At the HSE06 on r²SCAN geometries level, Sb on P's site at the antiphase boundary on (110) in InP [F-43m] (after sliding sideways from the ideal structure, charge 0) (remark: not checked against measurements; the reference site may not be converged) shows an E_seg at the site nearest the fault plane, negative for binding of -0.176 eV.
At the r2SCAN level, As on Ru's site at the top of the slip by 1/3[1-100] on (0001) in Ru [P63/mmc] (remark: not checked against measurements; the reference site may not be converged) shows an E_seg at the site nearest the fault plane, negative for binding of -0.719 eV and a Δγ per 1% of sites (dilute random solution estimate) of -30.2 mJ/m².
At the r2SCAN level, substitutional As on the Cu site at the maximum of the generalized stacking fault energy (GSFE) curve for 1/6[11-2] slip on the (111) plane in Cu [Fm-3m] (remark: not checked against measurements) shows an E_seg at the site nearest the fault plane, negative for binding of -0.137 eV and a Δγ per 1% of sites (dilute random solution estimate) of -8.7 mJ/m².
According to r2SCAN, bismuth on a tungsten site at a coherent twin boundary (CTB) on (112) in W [Im-3m] (remark: not checked against measurements) has an E_seg at the site nearest the fault plane, negative for binding of -0.457 eV and a segregation energy at the lowest-energy site near the fault (negative = bound) of -0.647 eV.
According to r²SCAN (VASP), Zr substituting for Al at an intrinsic stacking fault (ISF) on (111) in aluminum phosphide AlP [F-43m] (charge state +1) (remark: not checked against measurements; uncertain by about 0.005 eV from the potential step across the fault) has a dopant segregation energy at the site closest to the fault plane, taken from the side of the polar fault with the lower dopant energy, negative values meaning segregation is favored of -0.065 eV and a dopant segregation energy at the most favorable site near the fault, taken from the side of the polar fault with the lower dopant energy, negative values meaning segregation is favored of -0.066 eV.
At the PBEsol on r²SCAN geometries level, interstitial H at the intrinsic stacking fault on (111) in ZnS [F-43m] (charge +1) (remark: not checked against measurements; the reference site may not be converged) shows a minimum segregation energy over sites in the planar fault, for the side of the polar fault on which the defect has the lower energy, negative if bound to the fault of -0.066 eV.
According to RPBE on r²SCAN geometries, hafnium on a rhenium site at an I2-type (0001) stacking fault in Re [P63/mmc] (remark: not checked against measurements) has an E_seg at the site nearest the fault plane, negative for binding of -0.647 eV.
According to r²SCAN+rVV10 on rescaled rev-vdW-DF2 geometries, substitutional Pt at the Co site 3.0 Å below the Co/Si-terminated CoSi(100) surface (remark: the same calculation in rev-vdW-DF2 missed its lab check on pure metals; the slab may have a lower magnetic state) has a ΔE_seg (this site minus the equivalent site at 4.3 Å depth) of -0.16 eV.
At the PBEsol on r²SCAN geometries level, Se on Te's site at the coherent twin boundary on (111) in ZnTe [F-43m] (a rotation twin, charge 0) (remark: not checked against measurements) shows an E_seg at the site nearest the fault plane, negative for binding of 0.005 eV and a segregation energy at the lowest-energy site near the fault (negative = bound) of 0.001 eV.
According to PBEsol on r²SCAN geometries, substitutional Ca on the Au site at the maximum of the generalized stacking fault energy (GSFE) curve for 1/6[11-2] slip on the (111) plane in Au [Fm-3m] (remark: not checked against measurements) has an E_seg at the site nearest the fault plane, negative for binding of -0.068 eV.
At the RPBE on rescaled rev-vdW-DF2 geometries level, B in place of one Ni atom 0.7 Å below the Ni-terminated δ-Ni2Si(100) surface (axes b < a < c) (remark: the same calculation in rev-vdW-DF2 missed its lab check on pure metals) shows a ΔE_seg (this site minus the equivalent site at 3.8 Å depth) of -0.18 eV.
At the r2SCAN level, antimony on a rhodium site at a coherent twin boundary (CTB) on (111) in Rh [Fm-3m] (remark: not checked against measurements) shows an E_seg at the site nearest the fault plane, negative for binding of -0.035 eV and a segregation energy at the lowest-energy site near the fault (negative = bound) of -0.055 eV.